MACE-MPA-0 (machine-learned potential) predicts that InScGa2O6 [R3] has a ΔE$_{f}$ of -2.31 eV atom⁻¹. r2SCAN predicts that PdNiInSb [Pmn2$_{1}$] has a density of states N(E) averaged over approximately E$_{F}$ ± 0.2 eV of 0.333 states/eV per atom. PBE predicts that the (11$\bar{2}$0) surface plane of MgPbSSe [R3m] (d$_{slab}$ = 4.0 Å) has a VBM depth below vacuum of 5.33 eV. r2SCAN gives a Mo substitutional on W ($\mathrm{Mo_{W}}$) (next to 10 Si) in ordered WGe$_{0.5}$Si$_{1.5}$ [Cmmm] (1 in every 8 substituted) a substitution energy E$_{sub}$ of -0.49 eV. WC predicts that the (110) surface plane of YLuN$_{2}$ [P4/mmm] (d$_{slab}$ = 9.5 Å) has a calculated bandgap energy of 0.00 eV. PBE predicts that a Ga substitutional on Si ($\mathrm{Ga_{Si}}$) (next to 4 Si) in ordered Si$_{0.5}$Ge$_{0.5}$ [R3m] (1 in every 16 substituted) has a substitution energy E$_{sub}$ of 0.44 eV. PBEsol predicts that the (100) surface plane of ordered Hf$_{0.5}$Ti$_{0.5}$O$_{2}$ [C2/m] (d$_{slab}$ = 15.0 Å) has a VBM depth below vacuum of 6.04 eV. PBE gives the (100) surface plane of t-ZrO$_{2}$ (d$_{slab}$ = 5.4 Å) an electron affinity (EA) of 2.13 eV. In the lab, ZrO2 (phase not stated) shows an electron affinity of 2.4 eV. PBE predicts that the (100) surface of TiWO5 [Pmn21] (5.7 Å film) has an electron affinity (EA) of 5.17 eV. PBEsol gives the (100) surface plane of AlBP$_{2}$ [C2/m] (d$_{slab}$ = 17.6 Å) a work function φ of 5.32 eV. PBE predicts that a B substitutional on C ($\mathrm{B_{C}}$) in Si$_{2}$CGe [P3m1] (1 in every 9 substituted) has a density of states N(E) averaged over approximately E$_{F}$ ± 0.4 eV of 0.178 states/eV per atom. HSE06 gives a P substitutional on S ($\mathrm{P_{S}}$) in HfSSe [P$\bar{3}$m1] (P doping level: 12.5%) a calculated HOMO-LUMO gap of 0.000 eV. PBEsol gives a Mo substitutional on Ti ($\mathrm{Mo_{Ti}}$) (site 2 of 2) in LiTi$_{2}$O$_{4}$ [Imm2] (1 in every 10 substituted) a density of states N(E) averaged over approximately E$_{F}$ ± 0.4 eV of 0.217 states/eV per atom, a DOS spin polarization near E$_{F}$ of 3.26 % and a total magnetic moment per cell of 1.11 μ_B. LDA predicts that a neutral vacant Si site ($\mathrm{Va_{Si}}$) (site 5 of 8) in GeSi$_{2}$ [P3m1] (Ge-rich limit, 48-atom supercell) has a formation energy E$_{f}$ of 2.97 eV. PBEsol predicts that a neutral N vacancy in Ti3CN2 [I4/mmm] (30-atom cell, from the pure elements) has a formation energy E$_{f}$ of 2.82 eV. PBEsol gives the (100) surface plane of Cu$_{4}$Al$_{3}$ [C2/m] (d$_{slab}$ = 4.2 Å) a density of states N(E) averaged over approximately E$_{F}$ ± 0.2 eV of 0.403 states/eV per atom. r2SCAN predicts that Ga$_{2}$NAs [P3m1] has a density of states N(E) averaged over approximately E$_{F}$ ± 0.4 eV of 0.098 states/eV per atom. PET-MAD-S 1.6+D3(BJ) (machine-learned potential) predicts that a neutral Sb-on-Bi antisite defect ($\mathrm{Sb_{Bi}}$) in BiSb [R3m] (Bi-rich limit, 32-atom supercell) has a formation energy E$_{f}$ of 0.10 eV. PET-MAD-S 1.6 (machine-learned potential) predicts that a Bi substitutional on Mg ($\mathrm{Bi_{Mg}}$) (site 2 of 3) in Mg$_{5}$ZnO$_{6}$ [Cmmm] (1 in every 10 substituted) has a substitution energy E$_{sub}$ of 8.27 eV. PBE predicts that TiO$_{2}$ [C2] has a unit cell dimension a of 8.719 Å, a lattice parameter b of 13.70 Å, a c-axis lattice parameter of 5.584 Å and a β angle of the conventional unit cell of 113.9 degrees. PBEsol gives In$_{2}$GaAsP$_{2}$ [Cc] a mean atomic volume of 24.3 A^3/atom. LDA gives the neutral Te vacancy (site 2 of 2) in S1 Se1 Sn2 Te2 [P3m1] (supercell of 24 atoms) a density of states N(E) averaged over approximately E$_{F}$ ± 0.4 eV of 0.354 states/eV per atom. PET-MAD-S 1.6 (machine-learned potential) gives the (100) surface plane of Al$_{2}$Cu [C2/m] (d$_{slab}$ = 11.9 Å) a surface energy γ of 1.30 J m-2. r2SCAN predicts that the (010) surface plane of cotunnite-type CaF$_{2}$ (d$_{slab}$ = 7.1 Å) has an electron affinity (EA) of 0.78 eV.